| Crystal | Symmetry | System | Method | Remark | Result |
|---|---|---|---|---|---|
| AlCl2I* → AlCl2* + I* on the Al-terminated θ-CuAl2(001) surface | - | - | optB88-vdW//rev-vdW-DF2 | this method puts whole depositions too far uphill | energy of reaction with all species adsorbed separately 0.04 eV |
| an adlayer of atomic F on Al-terminated Al3Ti(110) | - | 1.4 nm² cell | r2SCAN+rVV10//rev-vdW-DF2 | not checked against measurements; the surface itself rearranges | mean energy of formation per adsorbate from F2(g) at 12.9 per nm² -4.67 eV; mean energy of formation per adsorbate from F2(g) at 17.1 per nm² -4.63 eV |
| amorphous InGaZnO_x (In/Ga/Zn molar ratio 4/1/1) | - | In atom (bonded to 5 O; 2.72 Å from the defect) at interstitial H (charge +1; as a hydroxyl; nearest metals Ga at 2.4 Å, In at 2.7 Å, In at 2.7 Å, Ga at 2.9 Å and Ga at 3.1 Å) | LAK on r2SCAN geometries | such values missed their lab check, which had only other elements; a learned potential made the glass | ¹¹⁵In nuclear quadrupole coupling constant (C_Q) -130 MHz |
| 3-layer stack of WSi2N4 in AbBcBbA BcCaCcB CaAbAaC stacking | - | registry given bottom first, anions in caps | r2SCAN+rVV10 | not checked against measurements | valence-band maximum (VBM) at Γ vs. vacuum above the slab -4.940 eV; share of the VBM partial charge density in layer 1 from the bottom 90 %; share of the VBM partial charge density in layer 2 from the bottom 10 %; share of the VBM partial charge density in layer 3 from the bottom 0.00 %; conduction band edge at K with respect to the vacuum level above the slab -2.960 eV; fraction of the CBM state localized on layer 1 from the bottom 0.00 % |
| the gas-phase dissociative ionization e⁻ + PEt3 → PEt2 + C2H5⁺ + 2 e⁻ | - | - | CCSD(T)//ωB97X-D3(BJ) | not checked against measurements | thermodynamic threshold energy at 0 K 11.12 eV |
| Te substitutional at the S site of freestanding single-layer 1T-SnS2 | - | - | r2SCAN+rVV10 | one charge is never the lowest in HSE06 (negative U); such values missed their lab check | trap level E_t − E_v (+2/+1) -0.08 eV; trap depth E_c − E_t (+2/+1) 2.04 eV; (+2/+1) charge transition level relative to the vacuum level -7.20 eV; trap level E_t − E_v (+1/0) 0.01 eV; donor ionization energy (+1/0) 1.94 eV; (+1/0) charge transition level relative to the vacuum level -7.10 eV |
| amorphous InGaZnO4 of low density (5.24 g/cm³) | - | O atom (bonded to 3 In; to 3 In and 1 Zn without the defect; 3.31 Å from the defect) at an O vacancy holding one H (charge +1; as H on metal; the missing O was bonded to 2 Ga and 1 Zn; nearest metals Ga at 1.8 Å, Ga at 2.1 Å, Zn at 2.7 Å, In at 3.6 Å and In at 3.9 Å) | HSE06 on r2SCAN geometries | such values missed their lab check; a learned potential made the glass | NQCC C_Q for ¹⁷O 5.19 MHz |
| H2O⁺ + In⁻ ion-pair channel in gas-phase electron–In(OH2) collisions | - | - | r2SCAN-D4//ωB97X-D3(BJ) | not checked against measurements; an atom's spin-orbit lowering may be too small | thermodynamic threshold energy at 0 K 12.07 eV |
| hydrogen-free silicon oxycarbide glass with 9 atomic percent carbon (simulated as Si42C10O64) | - | one triplet O2 molecule, static geometry at the minimum-energy site of one simulation cell, centre 3.04 Å from the closest atom of the guest-free glass, closest contact O···O = 3.04 Å | r2SCAN+rVV10 | the glass is a bond-switching model; the search can miss sites where the gas takes an electron or reacts | QTAIM charge of the molecule -0.01 e; fraction of the gas-phase spin moment remaining localized on the molecule 0.99; internuclear distance of the molecule's bond 1.224 Å; max. glass-atom displacement 0.03 Å; distortion energy of the glass matrix 0.00 eV |
| gas-phase reaction RhH(PF3)4 → Rh(PF3)4 + H | - | - | PBE0-D3(BJ) | not checked against measurements | molar reaction enthalpy at 298 K 306.2 kJ mol⁻¹; ΔS_rxn (298 K, 1 bar) 138 J/(mol K) |
| fluorine-terminated bixbyite-type In2O3(111) with a F surface density of 3.4 nm⁻² | - | surface unit cell of 1.78 nm² | r2SCAN+rVV10 | - | slab VBM vs. vacuum -7.25 eV; vacuum-aligned CBM energy of the slab -5.26 eV |
| hydrogenated amorphous SiCN with 39 atomic percent hydrogen (simulated as Si36N22C28H54) | - | reaction Si-H + HBr → Si-Br + H2 of one molecule with one Si-H bond, at one 1.5 Å bond picked for a low transition state, with the attacked Si bonded to 1 H, 2 N and 1 C, and the leaving H to 1 Si, with the molecule beside it, before it reacts | r2SCAN+rVV10 | the glass is a bond-switching model | net Bader charge of the silicon atom under attack 2.92 e; net Bader charge on the departing H -0.66 e; atoms-in-molecules (AIM) net charge of the molecule's bromine -0.26 e; q_Bader(transferred H) 0.20 e |
| Si-I | - | boron-vacancy complex (B_Si–V_Si), most stable geometry for each charge state | r2SCAN | - | relaxation volume ΔV_rel of the 0 charge state -21.5 Å3; minimum dE_f/dε over defect orientations for biaxial tensile strain in the (001) plane, charge state 0 125 meV/%; upper bound over defect orientations of the formation energy change per unit tensile biaxial strain in the (001) plane, defect charge 0 243 meV/%; dE_f/dε for uniaxial stress ∥ [110] (ε > 0 in tension, q = 0, min. over orientations) 22 meV/%; highest slope of formation energy vs. tensile strain among defect orientations, uniaxial stress along [110], charge 0 206 meV/% |
| amorphous InGaZnO_x (In/Ga/Zn molar ratio 3/1/2) | - | O atom (bonded to 2 In and 2 Zn; 3.73 Å from the defect) at interstitial H (charge -1; as a hydroxyl; nearest metals Zn at 2.3 Å, Zn at 2.5 Å, In at 2.8 Å, In at 2.8 Å and Zn at 2.9 Å) | r2SCAN | such values missed their lab check; a learned potential made the glass; it may ionize in a larger cell; metals trap two of the electrons, and in HSE06 such forms are almost never as stable as charge +1 | NQCC C_Q for ¹⁷O 1.82 MHz; η (EFG) 0.79 |
| α-cristobalite SiO2(101) with 4.9 single silanols per nm² | - | reaction C3H9OSi* + H* → C3H10OSi at a full inhibitor layer of (dimethylamino)trimethylsilane (bound by SiMe3(NMe2) + H* → SiC3H9* + C2H7N; 2.5 per nm²), 1.63 nm² cell | transition-state theory on rev-vdW-DF2//r2SCAN+rVV10 | r2SCAN+rVV10 missed its lab check on layers' densities and losses; no saddle was found | log10 of the net rate per site in s⁻¹ at 150 °C, ignoring competing reactions -37.7; log10 of the net rate per site in s⁻¹ at 250 °C, ignoring competing reactions -27.0; log10 of the net rate per site in s⁻¹ at 350 °C, ignoring competing reactions -19.7; log10 of the net rate per site in s⁻¹ at 450 °C, ignoring competing reactions -14.5 |
| C | Fd-3m | coherent (111) twin boundary, ε_zz = +3% (z ∥ plane normal), enthalpy at the corresponding fixed σ_zz, repeat distance 36 Å | TASK on r2SCAN geometries | not checked against measurements | calculated band gap of the perfect crystal 4.231 eV |